The $\mathrm{Ir_{i}}$ defect in 4H-SiC [P6$_3$mc] (4H polytype, charge 0, spin 1/2, about C1 symmetry, nucleus: Si with 4 C at 1.77 to 1.89 Å, 1.77 Å from the atom with the most spin) was studied in HSE06 (remark: the isotropic part lacks core polarization), where its isotropic hyperfine constant a(²⁹Si) equals -21.8 MHz and its anisotropic ²⁹Si hyperfine constant b (A∥ = a + 2b) equals -2.91 MHz.